Calculated properties

Crystal; Symmetry; Functional; Remark; Result
Mg2ZnBN3; P6_3/mmc; MACE-MPA-0 (machine-learned potential); -; "Hill shear modulus 43.63 GPa; Young's modulus E in the Hill approximation 114.1 GPa; elastic stiffness c11 153.5 GPa; elastic stiffness c12 76.69 GPa; elastic stiffness c13 50.51 GPa; elastic stiffness c33 232.1 GPa"
CsRbCu2F6; I422; HSE03; -; "Hill shear modulus 18.82 GPa; Young's modulus E in the Hill approximation 46.82 GPa; E_mix (ref. CsCuF3 and RbCuF3, both I4/mcm) 6.187 meV per atom; ν (Hill average) 0.244; longitudinal sound speed in the polycrystalline material 3.451 km s⁻¹; speed of sound (shear waves, polycrystal) 2.009 km s⁻¹"
TiPtCu4; F-43m; PET-MAD-S 1.6 (machine-learned potential); -; "Hill shear modulus 72.81 GPa; Young's modulus E in the Hill approximation 189.5 GPa; elastic stiffness c11 255.0 GPa; elastic stiffness c12 111.2 GPa; elastic stiffness c44 73.44 GPa; ν (Hill average) 0.301"
TiSnPtS4Se2; Cm; PET-OMat-S+D3(BJ) (machine-learned potential); doubtful: it relaxed to a cell whose proportions differ from the given one's by over 8%; "Hill shear modulus 27.83 GPa; Young's modulus E in the Hill approximation 69.13 GPa; frequency of the highest optical mode at Γ in the computed cell 408.9 1/cm; E_mix (ref. Sn2PtS4Se2 and Ti2PtS4Se2, both Cm) 17.23 meV per atom; ν (Hill average) 0.242"
In2Ga2SSe3; Pm; rev-vdW-DF2; -; "Hill shear modulus 16.05 GPa; Young's modulus E in the Hill approximation 40.28 GPa; ν (Hill average) 0.255"
LaAuAlGa5; P4mm; PET-OMAD-S (machine-learned potential); -; "Hill shear modulus 17.54 GPa; Young's modulus E in the Hill approximation 48.72 GPa; frequency of the highest optical mode at Γ in the computed cell 341.3 1/cm; E_mix (ref. LaAuGa6 and LaAuAl6, both P4/mmm) 24.36 meV per atom; ν (Hill average) 0.389"
HgZnSTe; P2; PET-MAD-S 1.6+D3(BJ) (machine-learned potential); -; "Hill shear modulus 18.62 GPa; Young's modulus E in the Hill approximation 48.92 GPa; ν (Hill average) 0.313"
Al3GaS2Se4; P1; PET-MAD-S 1.6 (machine-learned potential); -; "Hill shear modulus 22.11 GPa; Young's modulus E in the Hill approximation 54.15 GPa; frequency of the highest optical mode at Γ in the computed cell 486.0 1/cm; E_mix (ref. Ga2SSe2 and Al2SSe2, both Imm2) 0.856 meV per atom; ν (Hill average) 0.224; longitudinal sound speed in the polycrystalline material 4.143 km s⁻¹"